Simulation summary

[HSE06 on r2SCAN+rVV10 geometries] P21/c monoclinic phase of ZrO2 with Ce dopants occupying 6.25% of cation sites, coherent with the (001) plane of the polar phase at -3% biaxial strain, in its own most stable orientation, one SQS supercell (Zr30Ce2O64) (remark: not checked against measurements; the monoclinic phase is strongly distorted): calculated E_gap (counting any defect levels) = 4.44 eV
[HSE06 on r2SCAN+rVV10 geometries] 180° wall with an (010) wall plane in the polar o-phase (Pca2_1) of ZrO2, unflipped tetragonal pattern, half-cell-shifted polar layers, under 0% (a) and +3% (b) strain orthogonal to the polar axis (remark: not checked against measurements): calculated E_gap (of a single domain, on the supercell's k-mesh) = 5.44 eV, calculated E_gap (with the walls, on the supercell's k-mesh) = 5.42 eV, ΔEv (relative to single domain) = 0.03 eV, conduction band offset relative to a single domain = 0.01 eV
[r2SCAN+rVV10] the 180° domain wall on (010) in polar orthorhombic (Pca21) Hf0.5Zr0.5O2, with the tetragonal pattern kept and the polar layers in register, cations ordered in planes that alternate along b (remark: not checked against measurements): calculated E_gap (of a single domain, on the supercell's k-mesh) = 4.56 eV, calculated E_gap (with the walls, on the supercell's k-mesh) = 4.44 eV, ΔEv (relative to single domain) = 0.13 eV, conduction band offset relative to a single domain = 0.01 eV
[PBEsol] P21/c monoclinic phase of HfO2 with N dopants at 3.12% of anion sites and charge-neutralizing O vacancies at 1.56% of sites, constrained to polar-phase (001) (ε_biaxial = +2%), own most stable orientation, Hf32O61N2 per cell (remark: not checked against measurements): calculated E_gap (counting any defect levels) = 3.54 eV
[HSE06 on r2SCAN+rVV10 geometries] antipolar orthorhombic (Pbca) HfO2 doped with 6.25 cat.% Pb, charge-compensated by oxygen vacancies on 3.12% of the O sites, σ = 0, single SQS configuration, Hf30Pb2O62 (remark: not checked against measurements): calculated E_gap (counting any defect levels) = 4.14 eV
[HSE06] wurtzite Ga0.75Sc0.25N with 2.08% Gd on the cation sublattice, σ = 0, single SQS configuration, Ga35Sc12GdN48 (remark: this method missed its lab check; 4f levels left out): calculated E_gap (counting any defect levels) = 3.58 eV
[HSE06 on r2SCAN+rVV10 geometries] Hf0.5Zr0.5O2:Sc (Pca2₁, 6.25% cation-site substitution, 1.56% of O sites vacant for charge balance), (001)-oriented film at +3% biaxial strain, single Hf15Zr15Sc2O63 special quasirandom structure (remark: not checked against measurements): calculated E_gap (counting any defect levels) = 5.01 eV
[r2SCAN+rVV10] AbC/AcB structure of antiparallel (AP) bilayer SnS2, under a normal load of 8 GPa, stacking sequence read from the bottom, uppercase = anion (remark: not checked against measurements): calculated E_gap = 1.53 eV
[HSE06 on r2SCAN+rVV10 geometries] Ca-Ta co-doped wurtzite GaN with 25% Ca and 12.5% Ta on the cation sites, zero stress, single Ga30Ca12Ta6N48 SQS, lowest-energy unconstrained switching path found, 48 f.u. reversed: calculated E_gap (at the transition state) = 2.28 eV
[DD-PBE0 on r2SCAN+rVV10 geometries] anatase TiO2 co-doped with 1 Bi on Ti and 1 F on O sites per 8 formula units, space group Cm, lowest-energy configuration sampled, fully relaxed at zero pressure (remark: not checked against measurements; functionals give different space groups): calculated E_gap = 2.89 eV
[PBEsol] perovskite-type BaZrO3, coherently strained (111) film, biaxial ε∥ = +2%, R-3c symmetry (remark: not checked against measurements): calculated E_gap = 3.03 eV
[HSE06 on r2SCAN+rVV10 geometries] nonpolar orthorhombic Pbcn polymorph of HfO2, pinned to the (001) surface mesh of the polar phase at +1% biaxial strain, own lowest-energy film orientation (remark: not checked against measurements): calculated E_gap = 6.28 eV
[HSE06 on r2SCAN+rVV10 geometries] polar o-ZrO2 co-doped on the cation sublattice with La (3.12%) and Nb (3.12%), stress-free, one Zr30LaNbO64 SQS, homogeneous ferroelectric reversal, oxygen shifting across the cation planes via the Pbcm phase: calculated E_gap (at the transition state) = 4.76 eV
[HSE06 on r2SCAN+rVV10 geometries] vacancy-compensated Ca-doped HfO2 (monoclinic, P21/c) with 3.12% Ca on cation sites and 1.56% vacancies on O sites, coherent with the (111) plane of the polar phase at -1% biaxial strain, in its own most stable orientation, one SQS supercell (Hf31CaO63) (remark: not checked against measurements; the monoclinic phase is strongly distorted): calculated E_gap (counting any defect levels) = 5.46 eV
[r2SCAN+rVV10] Hf0.5Zr0.5O2:Gd (Pca2₁, 6.25% cation-site substitution, 1.56% of O sites vacant for charge balance), σ = 0, single SQS configuration, Hf15Zr15Gd2O63 (remark: not checked against measurements; 4f levels left out): calculated E_gap (counting any defect levels) = 3.77 eV
[DD-PBE0 on r2SCAN+rVV10 geometries] TiO2 anatase, film orientation: (100), biaxial strain: +0.5%, space group: Imma, No. 74 (remark: not checked against measurements): calculated E_gap = 3.51 eV
[PBEsol] ZrO2:Ba (Pca2₁, 3.12% cation-site substitution, 1.56% of O sites vacant for charge balance), (001)-oriented film at +3% biaxial strain, single Zr31BaO63 special quasirandom structure (remark: not checked against measurements): calculated E_gap (counting any defect levels) = 3.51 eV
[PBEsol] perovskite (CaTiO3)_8 containing 1 Ti-site Nb and 1 O-site N, lowest-energy configuration found, zero stress, space group P1 (remark: not checked against measurements): calculated E_gap = 2.03 eV
[HSE06] tetragonal Hf0.5Zr0.5O2 in P42/nmc with Y at 6.25% and Sc at 6.25% of the cation sites and O vacancies at 3.12% of the O sites for charge neutrality, σ = 0, single SQS configuration, Hf14Zr14Y2Sc2O62 (remark: not checked against measurements; the tetragonal cell is distorted, and is tetragonal only on average): calculated E_gap (counting any defect levels) = 5.71 eV
[HSE06 on r2SCAN+rVV10 geometries] Ca-Zr co-doped wurtzite GaN with 16.7% Ca and 16.7% Zr on the cation sites, zero stress, single Ga32Ca8Zr8N48 SQS, lowest-energy unconstrained switching path found, 48 f.u. reversed: calculated E_gap (at the transition state) = 2.77 eV
[LDA] polar orthorhombic (space group No. 29) ZrO2 co-substituted with Gd (6.25% of cation sites) and Ti (3.12% of cation sites) plus compensating O-site vacancies (1.56% of O sites), σ = 0, single SQS configuration, Zr29Gd2TiO63 (remark: not checked against measurements; 4f levels left out): calculated E_gap (counting any defect levels) = 2.79 eV
[HSE06 on r2SCAN+rVV10 geometries] polar orthorhombic (Pca21) HfO2 with Al on 3.12% of the cation sites and F on 1.56% of the anion sites, zero stress, single Hf31AlO63F SQS, homogeneous polarization switching via the tetragonal phase (remark: the tetragonal structure is distorted): calculated E_gap (at the transition state) = 6.30 eV
[HSE06] wurtzite Al0.75Sc0.25N with 8.33% In on the cation sublattice, σ = 0, single SQS configuration, Al32Sc12In4N48 (remark: this method missed its lab check): calculated E_gap (counting any defect levels) = 4.44 eV
[HSE06 on r2SCAN+rVV10 geometries] monolayer WSSe (Se-W-S from bottom to top) on monolayer MoSe2 with AbA BcB stacking, stacking order: bottom → top, anions: uppercase, in-plane lattices: strained to match (remark: not checked against measurements): calculated E_gap = 1.68 eV
[HSE06 on r2SCAN+rVV10 geometries] sphalerite-structure GaN:(Zn,Nb) with 25 at.% Zn and 12.5 at.% Nb relative to all cations, σ = 0, single SQS configuration, Ga30Zn12Nb6N48 (remark: this method missed its lab check): calculated E_gap (counting any defect levels) = 1.92 eV
[HSE06 on r2SCAN+rVV10 geometries] tetragonal HfO2:La,Nb (P42/nmc, 3.12% La and 3.12% Nb relative to all cations), σ = 0, single SQS configuration, Hf30LaNbO64 (remark: not checked against measurements; the tetragonal cell is distorted, and is tetragonal only on average): calculated E_gap (counting any defect levels) = 4.68 eV
[HSE06] wurtzite Al0.83Sc0.17N with 12.5% Y on the cation sublattice, σ = 0, single SQS configuration, Al34Sc8Y6N48 (remark: this method missed its lab check): calculated E_gap (counting any defect levels) = 4.50 eV
[HSE06] tetragonal P42/nmc phase of HfO2 with 6.25% Ce on cation sites, the dopants filling neighbouring cation planes one after another, planes normal to the polar phase's b axis, variable-cell relaxation to zero stress, Hf30Ce2O64 supercell (remark: not checked against measurements): calculated E_gap (counting any defect levels) = 4.37 eV
[HSE06 on r2SCAN+rVV10 geometries] rs-Al0.83Sc0.17N with 8.33 cation% Lu, σ = 0, single SQS configuration, Al36Sc8Lu4N48 (remark: this method missed its lab check): calculated E_gap (counting any defect levels) = 2.74 eV
[r²SCAN] antipolar orthorhombic (Pbca) Hf0.5Zr0.5O2 with Ni on 9.38% of the cation sites and compensating vacancies on 4.69% of the O sites, stress-free, one quasi-random Zr15Hf14Ni3O61 cell (remark: not checked against measurements; an electronic state is unsure): calculated E_gap (counting any defect levels) = 1.52 eV
[r2SCAN+rVV10] monoclinic (P21/c) HfO2 with Sc on 12.5% of the cation sites and compensating vacancies on 3.12% of the O sites, clamped to the polar phase's (111) plane at +2% biaxial strain, in its own lowest orientation, one quasi-random Hf28Sc4O62 cell (remark: not checked against measurements): calculated E_gap (counting any defect levels) = 4.01 eV
[r²SCAN] zinc blende Al0.75Sc0.25N doped with Hf on 6.25% of cation sites, charge-compensated by cation vacancies on 2.08% of cation sites, σ = 0, single SQS configuration, Al32Sc12Hf3N48 (remark: the same calculation in HSE06 missed its lab check): calculated E_gap (counting any defect levels) = 2.07 eV